Calculated properties

cubic SnSi7 in P-43m, biaxial ε_∥ = +1%, (001) plane | GFN1-xTB (tight binding) | lowest optical phonon at the zone centre (negative if imaginary): 74.09 cm⁻¹
tetragonal sodium tantalate | PBE (remark: doubtful) | lowest optical phonon at the zone centre (negative if imaginary): -173.5 cm⁻¹